First-principles data

Q: What does PBE0-D3(BJ) give for the gas-phase reaction Mn(hfac)2 → Mn(hfac) + hfac (hfac: hexafluoroacetylacetonato)?
A: The r(Mn-O), leaving ligand, reactant geometry is 2.030 Å, the summed Wiberg-Mayer bond order to the departing ligand is 0.54, the total Bader charge of the departing ligand in the reactant complex is -0.79 e and the electronic bond dissociation energy without fragment relaxation is 503 kJ mol⁻¹.